Simulation summary

| crystal | space group | case | theory | remark | result |
|---|---|---|---|---|---|
| ScCdInO4 | R3m | - | SevenNet-0 (machine-learned potential) | - | compression modulus 135 GPa |
| hexagonal close-packed vanadium | - | - | LDA | - | lowest zone-center optical phonon frequency (negative if imaginary) -126.1 cm-1 |
| 1T-NbSe2 | P-3m1 | - | rev-vdW-DF2 | without LO-TO splitting | highest phonon wavenumber at q = 0 (without LO–TO splitting) 300 cm-1 |
| PbSnSSe | Amm2, no. 38 | uniaxial [100] strain of +0.8% | HSE06@PBE | doubtful: the step to a band edge, which was taken from another method's bands, may not hold here | calculated electronic band gap 1.16 eV |
| Hf2VN3 | P-3m1, no. 164 | under biaxial strain of -2.4% in the (11-20) plane | r2SCAN | - | out-of-plane strain ε_⊥ for the (11-20) orientation 2.399 % |
| Pt2GaSb | Pmn21, no. 31 | under biaxial strain of -1.2% in the (001) plane | PET-OMAD-S (machine-learned potential) | - | strain energy 2.842 meV/atom; average in-plane normal stress (+ tensile, − compressive) -2.149 GPa |
| L11 CuPt | - | using the RhPt cell parameters | LDA | - | density of electronic states g(E) within roughly 0.2 eV on either side of the Fermi level 0.442 states/eV per atom; average v_F 7.326 10⁵ m/s |
| Ge3S2Se | P-3m1, no. 164 | - | PBE | without LO-TO splitting | highest phonon wavenumber at q = 0 (without LO–TO splitting) 248 cm-1 |
| LiInSn | P63/mmc, no. 194 | - | PBEsol | - | formation energy per atom -0.20 eV/atom |
| HfTaTiVSi8 | Cm | +2% uniaxial strain along [010] | PBE | - | density of electronic states g(E) within roughly 0.4 eV on either side of the Fermi level 0.467 states/eV per atom |
| SnPbSeTe | - | 2D form | WC | doubtful: it includes the strain energy of another functional's geometry | formation energy per atom -0.31 eV/atom |
| CuSn4 | Ccce, no. 68 | - | PBEsol | - | formation energy per atom -0.03 eV/atom |
| RhCo2 | P-6m2 | -2% uniaxial strain along [0001] | PBE | - | density of electronic states g(E) within roughly 0.4 eV on either side of the Fermi level 1.145 states/eV per atom; spin polarization ratio near the Fermi energy -26.52 %; largest local magnetic moment (spin contribution) 1.913 Bohr magnetons; uniaxial stress (tension positive) -7.023 GPa |
| HfWN2 | Imm2 | - | PET-OMat-S (machine-learned potential) | - | mean atomic volume 11.1 Å³ per atom |
| AlGa2PAs2 | Imm2, no. 44 | - | PBEsol | - | G_H 43.82 GPa; VRH Young's modulus 109.7 GPa; ν_H 0.252; Vickers hardness (empirical model) 6.617 GPa; polycrystalline longitudinal sound velocity 5.537 km/s |
| ordered RbCdCl1.5I1.5 | P-4m2, no. 115 | - | HSE06 | - | calculated smallest valence-to-conduction band gap at the same k-point 1.899 eV |
| Si3H | P-3m1, no. 164 | under biaxial strain of +2% in the (0001) plane | LDA | - | strain energy 8.319 meV/atom; average in-plane normal stress (+ tensile, − compressive) 3.781 GPa |
| BiSbS3 | - | 2D form, uniaxial strain of +1.5% in the sheet plane, transverse to the shortest primitive vector, no Poisson relaxation | PBE | - | strain energy 1.411 meV/atom; uniaxial stress as force per unit width (positive for tension) 1.100 N/m |
| yttrium hafnate | C2/m, no. 12 | - | PBEsol | - | Debye temperature Θ_D from the average sound velocity 296.3 K |
| Sr2TiSnO6 | P4/mmm, no. 123 | using the Ba2TiSnO6 cell parameters | PBE | - | mean nearest-neighbor separation 2.183 Å; average of the 12 shortest interatomic distances from the Sr site 2.901 Å |
| W4SiGe5 | Imm2 | - | LAK | doubtful: it includes the strain energy of another functional's geometry | formation energy per atom 0.97 eV/atom |
| Li3Ag3PAs | P3m1, no. 156 | - | PET-OMAD-S (machine-learned potential) | - | mean atomic volume 16.3 Å³ per atom |
| Cd3ZnSe4 | P21 | +0.5% uniaxial strain along [001] | r2SCAN | - | longest Se bond length in the first coordination shell 2.679 Å; avg. transverse strain ε_T -0.179 % |
| ordered Ge0.2Si0.8C | P3m1, no. 156 | under biaxial strain of +0.5% in the (0001) plane | GFN1-xTB (tight binding) | - | calculated electronic band gap 2.17 eV |